{"formula": "the reaction Rh(CH2CHCHCH2)(Cp)* + H* → Rh(CH2CHCHCH2)* + CpH* on Rh(100)", "xc": "rev-vdW-DF2", "remark": "this method puts whole depositions too far uphill; an adsorbate's ring lies on the surface, and has nearly left its metal", "ΔE of reaction with adsorbates at infinite separation [eV]": -0.03}
{"formula": "CH₃CH₂I(ads) → CH₃CHI(ads) + H(ads) on MeCp-covered Ru(0001) (1.9 MeCp/nm²)", "case": "slab cell with a surface area of 1.59 nm²", "xc": "rev-vdW-DF2", "remark": "not checked against measurements; an adsorbed state may be short-lived", "ΔE of reaction with adsorbates at infinite separation [eV]": 1.34}
{"formula": "CH₃C(CH₃)N* → CH₃C(CH₂)N* + H*, Al/Cu-terminated θ-CuAl₂(101)", "xc": "RPBE//rev-vdW-DF2", "remark": "not checked against measurements", "ΔE of reaction with adsorbates at infinite separation [eV]": 0.67}
{"formula": "reaction ZrCp2Cl2* → ZrCp2Cl* + Cl* on Al-terminated D023-ZrAl3(110)", "xc": "optB88-vdW//rev-vdW-DF2", "remark": "this method puts whole depositions too far uphill", "ΔE of reaction with adsorbates at infinite separation [eV]": -0.50}
{"formula": "elementary step Si₂H₆* → SiH₃SiH₂* + H* on NiSi(111) (Ni/Si termination, CO precoverage 8.6 nm⁻²)", "case": "slab cell with a surface area of 1.16 nm²", "xc": "rev-vdW-DF2", "remark": "not checked against measurements; the surface itself rearranges; the layer rearranges into a higher form than its reference, and a lower one may exist", "ΔE of reaction with adsorbates at infinite separation [eV]": 0.09}
{"formula": "otherwise clean Si(001)-2×1 with rebonded SB steps", "case": "reaction CH3* + H* → CH4(g) (recombinative desorption) at two neighbouring rebonded atoms at a step's foot (Ge-CH3 and Ge-H), 4.73 nm² cell", "xc": "r2SCAN+rVV10", "remark": "not checked against measurements; a structure isn't fully relaxed; other bonds change too; the steps were kept buckled, though a level form with spins is lower in some methods", "ΔE_rxn (separated products) [eV]": 1.13, "energy required to desorb the gaseous product [eV]": 0.02}
{"formula": "the reaction Al(CH3CH(CH2)CH3)(hfac)* → Al(CH3CH(CH2)CH3)* + hfac* on Al/Cu-terminated η2-CuAl(001) (axes b < c < a)", "case": "hfac: hexafluoroacetylacetonate", "xc": "r2SCAN+rVV10//rev-vdW-DF2", "remark": "this method puts whole depositions too far uphill", "ΔE of reaction with adsorbates at infinite separation [eV]": 1.61}
{"formula": "elementary step SiH₃CH₃* → SiH₂CH₃* + H* on CoSi(100) (Co/Si termination, CH₃ precoverage 6.8 nm⁻²)", "case": "slab cell with a surface area of 1.17 nm²", "xc": "r2SCAN+rVV10//rev-vdW-DF2", "remark": "not checked against measurements; the layer rearranges into a higher form than its reference, and a lower one may exist; the slab's lower magnetic state isn't used", "ΔE of reaction with adsorbates at infinite separation [eV]": -0.34}
{"formula": "surface reaction SiClOCH(CH₃)₂_ads → SiOCH(CH₃)₂_ads + Cl_ads on C54-type TiSi₂(131) terminated by both Si and Ti atoms (axis convention a < b < c)", "xc": "RPBE//rev-vdW-DF2", "remark": "not checked against measurements", "ΔE of reaction with adsorbates at infinite separation [eV]": -0.54}
{"formula": "Al(CH₃)₂Cl₂* dissociation to Al(CH₃)₂Cl* + Cl* on the RuAl(110) surface exposing both Al and Ru", "xc": "optB88-vdW//rev-vdW-DF2", "remark": "this method puts whole depositions too far uphill; a bond is so stretched that an adsorbate may be little more than its pieces", "ΔE of reaction with adsorbates at infinite separation [eV]": -0.34}
{"formula": "β-Si₃N₄(0001) passivated by 6.0 NH₂ and 6.0 NH per nm²", "case": "etch step (*N)2Si(OH)2 + H2O(g) + NH3(g) → (*N)Si(OH)3 + *NH + NH3(g) (H2O breaking the Si-N back bond, with NH3 as the proton's relay; once the site has reacted with 1 H2O; the site also has a dative bond to *NH2), 1.50 nm² slab cell", "xc": "r2SCAN+rVV10", "remark": "not checked against measurements; other bonds change too", "ΔE_r from isolated reactants to desorbed products [eV]": -1.65, "reaction energy from the separated reactants to the separated products, at the best site found [eV]": -1.68, "E(adsorbed products) − E(separated reactants) [eV]": -2.03, "E_des(product) [eV]": 0.38}
{"formula": "the reaction CH3* → CH2* + H* on Ru/Si-terminated CsCl-type RuSi(110) precovered with 8.2 CH3 per nm²", "case": "0.97 nm² cell", "xc": "optB88-vdW//rev-vdW-DF2", "remark": "not checked against measurements; the surface itself rearranges; the layer rearranges into a higher form than its reference, and a lower one may exist", "ΔE of reaction with adsorbates at infinite separation [eV]": -0.06}
{"formula": "F–H bond scission of HF* to F* + H* over Pt(111)", "xc": "RPBE//rev-vdW-DF2", "remark": "not checked against measurements", "ΔE of reaction with adsorbates at infinite separation [eV]": 0.74}
{"formula": "the reaction SiH3Cl* → SiH3* + Cl* on Si-terminated Mo3Si(110) precovered with 3.7 N(CH3)2 per nm²", "case": "1.35 nm² cell", "xc": "rev-vdW-DF2", "remark": "not checked against measurements; an adsorbed state may be short-lived; the layer rearranges into a higher form than its reference, and a lower one may exist; the search may have missed a lower arrangement of the layer", "ΔE of reaction with adsorbates at infinite separation [eV]": 0.26}
{"formula": "α-cristobalite SiO₂(101) with single silanols (one OH per surface Si) at 4.9 per nm²", "case": "reaction O-Co(C5H5)* + N2H4 → O-Co(NHNH2)* + CpH (co-reactant's ligand exchange; following O-H* + CoCp2 → O-Co(C5H5)* + CpH; the grafted Co is bonded to one O and one OH of the surface), in-plane supercell area 1.63 nm²", "xc": "r2SCAN+rVV10", "remark": "not checked against measurements; its electronic state is in doubt; other bonds change too; the reference surface isn't in its lowest form", "reaction energy after desorption of the gaseous product, relative to the separated reactants [eV]": 0.25, "energy required to desorb the gaseous product [eV]": 1.01}
{"formula": "the reaction AlH(CH3)2* → AlH(CH3)* + CH3* on Al/Ni-terminated NiAl(110) precovered with 3.7 (Cp) per nm²", "case": "1.64 nm² cell", "xc": "RPBE//rev-vdW-DF2", "remark": "this method puts whole depositions too far uphill; the layer rearranges into a higher form than its reference, and a lower one may exist", "ΔE of reaction with adsorbates at infinite separation [eV]": 0.55}
{"formula": "surface reaction SiH₄(ads) + F(ads) → SiH₃(ads) + HF(ads) on Ir(211) bearing 12.8 preadsorbed F per nm²", "case": "slab cell with a surface area of 1.09 nm²", "xc": "RPBE//rev-vdW-DF2", "remark": "not checked against measurements; the layer rearranges into a higher form than its reference, and a lower one may exist; a pose with a barely broken bond is lower; an adsorbed state may be short-lived; it may split as it lands; the products may have a lower form, or attract", "ΔE of reaction with adsorbates at infinite separation [eV]": -0.86}
{"formula": "otherwise adsorbate-free GaP(110)", "case": "reaction H2(g) + CH3* → H* + CH4(g) (exchange with a surface group; the molecule's H atom bonds to the surface group's C atom, and the rest of the molecule stays on the surface) at a surface Ga atom, H on an adjacent P atom, 1.25 nm² surface cell", "xc": "r2SCAN+rVV10", "remark": "not checked against measurements", "ΔE from infinitely separated reactants to infinitely separated products [eV]": -0.01, "energy change on going from infinitely separated reactants to surface-bound products, before any desorb [eV]": -0.25, "ΔE_des (gaseous product) [eV]": 0.23}
{"formula": "the reaction CH3I* → CH3* + I* on Si-terminated ZrSi2(021) (axes c < a < b)", "xc": "rev-vdW-DF2", "remark": "not checked against measurements", "ΔE of reaction with adsorbates at infinite separation [eV]": -2.17}
{"formula": "otherwise adsorbate-free Ge(001)-2×1 at −3.0% in-plane strain", "case": "reaction BH2* → BH* + H* (decomposition of an adsorbed fragment; the group's H moves to a surface Ge atom that is two bonds from its site, and its B atom bonds to a surface Ge atom that is bonded to its site) at the two atoms of one dimer (Ge-BH2 and Ge-H), in-plane supercell area 2.41 nm²", "xc": "r2SCAN+rVV10", "remark": "not checked against measurements; the surface rearranged as it relaxed", "energy of reaction to the product, lowest-energy site found [eV]": -0.30}
{"formula": "fluorinated α-Al₂O₃(0001) with 15.3×10¹⁴ F/cm²", "case": "ligand transfer F* + SiBr4 → Br* + SiFBr3, which hands Br to a top Al atom (originally bonded to 3 O and 3 F), 1.37 nm² slab cell", "xc": "r2SCAN+rVV10", "remark": "not checked against measurements; a surface atom is also pulled from its site; the product has a lower form", "ΔE_r from isolated reactants to desorbed products [eV]": 2.34, "E_des(product) [eV]": 0.41}
{"formula": "O-elimination step cyclo[CCH(O)CHCHCH]* → cyclo[CCHCHCHCH]* + O* on an Cu(111) slab", "xc": "r2SCAN+rVV10//rev-vdW-DF2", "remark": "not checked against measurements", "ΔE of reaction with adsorbates at infinite separation [eV]": -0.41}
{"formula": "surface step SiH₃CH₃* → CH₃* + SiH₃* on Si-terminated tetragonal MoSi₂(112) with a preadsorbed C₆H₆ coverage of 1.8 nm⁻²", "case": "slab cell with a surface area of 1.65 nm²", "xc": "optB88-vdW//rev-vdW-DF2", "remark": "not checked against measurements; an adsorbed state may be short-lived", "ΔE of reaction with adsorbates at infinite separation [eV]": -0.53}
{"formula": "non-crystalline Ta₃N₅", "case": "reaction Ta-N + HBr → Ta-Br + H-N of one molecule with one Ta-N bond, for cleavage of one 1.94 Å bond chosen for its low final-state energy, with attack on Ta bound to 5 N and the leaving N bridging 3 Ta at 100° and 102° to the cleaved bond", "xc": "r2SCAN+rVV10", "remark": "this method missed its lab check on reaction energies; a learned potential made the glass; other bonds change too; the search is unsure in glasses with a metal; the molecule falls apart with no barrier; the attacked bond doesn't fully break", "product-state energy with the free molecule plus empty glass as the zero of energy (negative = more stable) [eV]": -0.63}